Al in R-3m | r2SCAN | DOS near E_F (about ±0.2 eV) 0.380 states/eV per atom | mean Fermi speed 13.01 10⁵ m/s | Hill-averaged shear modulus G_H 34.67 GPa | VRH Young's modulus 92.20 GPa | elastic stiffness constant C11 143.1 GPa | elastic stiffness constant C12 62.69 GPa [lab value: Al (Fm-3m): shear modulus 25 GPa (approximate); Al (fcc, Fm-3m): Young's modulus 70 GPa]
Fr2CuCl5 in P4/mmm, +1.5% biaxial strain in the (001) plane | MS0 | DOS near E_F (about ±0.2 eV) 0.353 states/eV per atom | DOS spin polarization near E_F 68.50 %
PtCo3Ge2 in P-6m2 | r2SCAN | DOS near E_F (about ±0.2 eV) 0.717 states/eV per atom | DOS spin polarization near E_F -52.26 % | largest local spin magnetic moment μ_spin 1.608 μ_B
ScPTe in P4/nmm | r²SCAN+SOC | DOS near E_F (about ±0.2 eV) 0.420 states/eV per atom
Hf3ZrSi2Te2 in P3m1 | rSCAN | DOS near E_F (about ±0.2 eV) 0.249 states/eV per atom
Sr2ZrTaO6 in Fm-3m, under uniaxial strain of -1% in the [110] direction | LDA | DOS near E_F (about ±0.2 eV) 0.189 states/eV per atom
RuPd3GeSi3 in R3, in the unit cell of RuCo3GeSi3 | r2SCAN | DOS near E_F (about ±0.2 eV) 0.284 states/eV per atom
IrCo2NiGa4 in R-3m | GAM | DOS near E_F (about ±0.2 eV) 0.369 states/eV per atom | DOS spin polarization near E_F -9.14 % | largest local spin magnetic moment μ_spin 0.792 μ_B
Pd2CuGa in P4/mmm, ε_biax = -1.6% in the (001) plane | SCAN | DOS near E_F (about ±0.2 eV) 0.185 states/eV per atom
Zr3Pd2NiAl3 in P-62m, under uniaxial strain of +1% in the [11-20] direction | TASK | DOS near E_F (about ±0.2 eV) 0.320 states/eV per atom
TiP-type HfAs in P63/mmc, +3% biaxial strain in the (0001) plane, other dimensions held | r2SCAN | DOS near E_F (about ±0.2 eV) 0.328 states/eV per atom | strain-induced change in total energy 30.17 meV/atom | average in-plane stress (tensile positive) 7.677 GPa
MoWIr4Ga2 in P4/mmm | PBEsol | DOS near E_F (about ±0.2 eV) 0.384 states/eV per atom
A15 Cr3Pt, +2.25% (111) biaxial strain, out-of-plane dimension fixed | r2SCAN | DOS near E_F (about ±0.2 eV) 1.505 states/eV per atom | strain-induced change in total energy 22.32 meV/atom | average in-plane stress (tensile positive) 12.03 GPa
MgPd5Al4 in P4/mmm, ε_biax = -1% in the (100) plane | PBEsol | DOS near E_F (about ±0.2 eV) 0.341 states/eV per atom | average in-plane stress (tensile positive) -1.375 GPa
hexagonal dysprosium sesquioxide | PBEsol+SOC | DOS near E_F (about ±0.2 eV) 2.489 states/eV per atom | largest local spin magnetic moment μ_spin 4.742 μ_B | max. abs. orbital moment on a single atom 2.681 μ_B
RuCu3Al6 in P3m1, +2.4% shear strain between [1-100] and [0001] | optB88-vdW | DOS near E_F (about ±0.2 eV) 0.204 states/eV per atom
hexagonal close-packed nickel, +2.25% [0001]/[1-100] shear strain | r²SCAN+SOC | DOS near E_F (about ±0.2 eV) 1.513 states/eV per atom | largest local spin magnetic moment μ_spin 0.717 μ_B | max. abs. orbital moment on a single atom 0.053 μ_B [lab value: unstrained Ni (fcc, Fm-3m): ordered moment 0.6 μB (for Ni, 0 K, neutron diffraction)]
WRu3FeSi5 in P4mm | r2SCAN | DOS near E_F (about ±0.2 eV) 0.399 states/eV per atom
TaNbInSi in P-3m1 | r2SCAN | DOS near E_F (about ±0.2 eV) 0.576 states/eV per atom | Hill-averaged shear modulus G_H 60.32 GPa | VRH Young's modulus 156.4 GPa | elastic stiffness constant C11 178.9 GPa | elastic stiffness constant C12 82.95 GPa | elastic stiffness constant C13 115.1 GPa
CaAg6Ge2 in P4/mmm, ε_biax = -2% in the (001) plane | SOGGA | DOS near E_F (about ±0.2 eV) 0.307 states/eV per atom | average in-plane stress (tensile positive) -1.444 GPa
dinickel germanide in P-62m | PBEsol | DOS near E_F (about ±0.2 eV) 0.353 states/eV per atom
Au4Ag4Sn in I4/mmm | vdW-DF-cx | DOS near E_F (about ±0.2 eV) 0.278 states/eV per atom
ZnPbTi4N2 in P-6m2, +1.6% biaxial strain in the (0001) plane | WC | DOS near E_F (about ±0.2 eV) 0.604 states/eV per atom
Pb4PtS2Se3 in R3m | PBEsol | DOS near E_F (about ±0.2 eV) 0.313 states/eV per atom